Rb2UO4 (space group I4/mmm), (100) surface, 4.3 Å film | HSE06 | surface energy: 0.5 J/m²
hexagonal IrMn$_{5}$ (space group P$\bar{6}$2m) | PBEsol | volume: 11 Å³ per atom
Ti6Pb2O (space group P-3m1), (10-10) surface, 20.6 Å film | vdW-DF2 (remark: doubtful: it includes the strain energy of another functional's geometry) | surface energy: 0.9 J/m²
CaLaCo4 (space group F-43m) | HSE12 (remark: doubtful: the run may have ended in a false, metastable or unconverged electronic or spin state) | density of states within about 0.4 eV of the Fermi level: 0.498 states/eV per atom | spin polarisation near the Fermi level: -58.10 % | largest spin moment on one atom: 1.641 μB
tetragonal Ag$_{2}$Au (space group I4/mmm), Pt-on-Ag substitution, on 1 of 18 sublattice sites | r2SCAN+SOC (remark: doubtful) | substitution energy: -0.1 eV
orthorhombic CoFeB (space group Ima2) | PBEsol | energy of formation: -0.4 eV per atom
tetragonal Zn$_{2}$AuMg$_{3}$ (space group P4/mmm) | PBEsol | density of states within about 0.2 eV of the Fermi level: 0.295 states/eV per atom
monoclinic ZrHf$_{2}$S$_{2}$Se$_{4}$ (space group C2/m), freestanding sheet, N = 2 layers | HSE06+D3 | ionization potential: 6.3 eV